Formula	Space group	System	Method	PBEsol band gap [eV]
V6Sc4C9	No. 8	compare: mixture	PBEsol	0.00